DFT results

[r2SCAN] tetragonal AuGaTe2 [I-42d], uniaxial [110] strain of +2.4% (remark: without LO-TO splitting): highest-frequency Γ mode without LO–TO splitting = 195 cm^-1
[PBEsol] η-AuSn4 [Ccce], +1.6% (001) biaxial strain, out-of-plane dimension fixed (remark: without LO-TO splitting): highest-frequency Γ mode without LO–TO splitting = 129 cm^-1
[r2SCAN] orthorhombic Cl3CsLi2 [Immm], using the Li2TlCl3 cell parameters (remark: without LO-TO splitting): highest-frequency Γ mode without LO–TO splitting = 379 cm^-1
[PBEsol] LaPtIrGe2 [I-4m2] (remark: without LO-TO splitting): highest-frequency Γ mode without LO–TO splitting = 252 cm^-1
[PET-MAD-S 1.6 (machine-learned potential)] orthorhombic CHfNV [Pmn2_1] (remark: without LO-TO splitting): highest-frequency Γ mode without LO–TO splitting = 763 cm^-1
[PBEsol] Mg2HgZn5Se8 [P3m1], +3% uniaxial strain along [11-20] (remark: without LO-TO splitting): highest-frequency Γ mode without LO–TO splitting = 326 cm^-1
[WC] hexagonal BaCdSn [P6_3/mmc] (remark: without LO-TO splitting): highest-frequency Γ mode without LO–TO splitting = 162 cm^-1
[MACE-MPA-0 (machine-learned potential)] monoclinic Al5As2P3 [Cm] (remark: without LO-TO splitting): highest-frequency Γ mode without LO–TO splitting = 416 cm^-1
[PET-OMat-S (machine-learned potential)] TaTiN2 [Cmc21] (remark: without LO-TO splitting): highest-frequency Γ mode without LO–TO splitting = 605 cm^-1
[PET-OMAD-S (machine-learned potential)] monoclinic N3ScW [P2_1/m] (remark: without LO-TO splitting): highest-frequency Γ mode without LO–TO splitting = 958 cm^-1
[r2SCAN] trigonal C4SiTiV2 [P3m1], uniaxial [0001] strain of +0.75% (remark: without LO-TO splitting): highest-frequency Γ mode without LO–TO splitting = 739 cm^-1
[PBEsol] tetragonal P2Ti2YZr [I4mm], using the ScZrTi2P2 cell parameters (remark: without LO-TO splitting): highest-frequency Γ mode without LO–TO splitting = 379 cm^-1
[SevenNet-l3i5+D3(BJ) (machine-learned potential)] rhombohedral O6SiSnZn2 [R3] (remark: without LO-TO splitting): highest-frequency Γ mode without LO–TO splitting = 737 cm^-1
[rVV10] Sn4HfS4Se6 [P3m1] (remark: without LO-TO splitting): highest-frequency Γ mode without LO–TO splitting = 302 cm^-1
[r2SCAN] triclinic Na4SSe3Sn2Te2 [P1] (remark: without LO-TO splitting): highest-frequency Γ mode without LO–TO splitting = 365 cm^-1
[PET-OMat-S (machine-learned potential)] cubic BaCoNiO6Sr [F-43m] (remark: without LO-TO splitting): highest-frequency Γ mode without LO–TO splitting = 547 cm^-1